[QSGW] YAlN2 (P3m1, no. 156), uniaxial strain ∥ [1-100]: +3%: calculated direct band gap = 3.965 eV
[DFT-HSE06] Zr3TaC2N2 (R-3m, no. 166), +3% equibiaxial strain in (0001), other strain components zero: calculated electronic band gap = 0.00 eV
[DFT-PBEsol] YZn3As3 (P63/mmc, no. 194): formation energy from the elements = -0.52 eV per atom
[DFT-r2SCAN] HfPd3Zn2 (P4/mmm): volume per atom = 15.5 Å³/atom
[DFT-PBEsol] CaIn2P2 (R-3m, no. 166): softest optical mode frequency at q = 0 (negative if unstable) = 63.69 cm⁻¹, average κL at room temperature = 6.785 W/m-K, κ_lat ⊥ c at room temperature = 6.930 W/m-K, lattice thermal conductivity κL along c at room temperature = 6.495 W/m-K, average κL at room temperature (isotopically pure) = 6.805 W/m-K
[DFT-HSE06] BaTaN2 (R-3m, no. 166): volume per atom = 14.2 Å³/atom
[DFT-PBEsol] CsKCd2Cl4Br2 (I4/mmm, no. 139): average electron effective mass = 0.21 m_e
[PET-OMat-S (machine-learned potential)] Zr4Te3Se (C2, no. 5): volume per atom = 23.3 Å³/atom
[DFT (LDA)] CsBaSb (P4/nmm, no. 129): formation energy from the elements = -0.80 eV per atom
[DFT-PBEsol] Cs3RbN6Br2 (P4, no. 75): C33 = 28.34 GPa, C44 = 7.09 GPa, Poisson's ratio νH in the Hill approximation = 0.277, aggregate compressional wave velocity VP = 2.680 km/s, S-wave velocity of the polycrystalline material = 1.489 km/s, θD^el = 166.8 K
[HSE06+D3(BJ)] Bi2OS2 (C2/m, no. 12): formation energy from the elements = -0.72 eV per atom
[SCAN] TaTi5C6 (P-3m1, no. 164): density of states within about 0.4 eV of the Fermi energy = 0.197 states/eV per atom
[DFT-HSE06] MnGaSi (I4/mmm, no. 139), (001)-plane biaxial strain: +1%: calculated electronic band gap = 0.00 eV
[PET-OMAD-S (machine-learned potential)] Ti3Pt3Ge2Si (I-4m2, no. 119): volume per atom = 17.0 Å³/atom
[DFT-PBEsol] Hf3NbGa2N2 (P3m1, no. 156) (remark: without LO-TO splitting): highest phonon wavenumber at q = 0 (without LO–TO splitting) = 563 cm⁻¹
[DFT-HSE06] YHfZr2 (P4/mmm, no. 123): volume per atom = 25.0 Å³/atom
[DFT-PBEsol] Mo6CuAl (Pm-3, no. 200): electron-phonon resistivity at 300 K = 57.1 uOhm cm
[PET-OMAD-S (machine-learned potential)] InAl3N2As2 (P3m1): bulk modulus B0 = 94 GPa
[DFT-HSE06] Mg3Co2Cu (Cmmm) (remark: without LO-TO splitting): highest phonon wavenumber at q = 0 (without LO–TO splitting) = 333 cm⁻¹
[DFT-r2SCAN] CsScGeBr6 (P312, no. 149), at 2 gigapascals: volume per atom = 34.0 Å³/atom
[r²SCAN+D3(BJ)] Mo2S2SeTe (Cm, no. 8), (100)-plane biaxial strain: -2%: volume per atom = 19.6 Å³/atom
[PBEsol+DMFT] VO (R-3m): calculated electronic band gap = 0.00 eV
[r²SCAN+SOC] Y4CNS2 (P2/m): volume per atom = 18.3 Å³/atom
[vdW-DF2] CaMg2CdO4 (Cmmm, no. 65), (001)-plane biaxial strain: +1.5%: strain energy per atom = 4.457 meV atom⁻¹, half-trace of the in-plane stress tensor (compression negative) = 3.667 GPa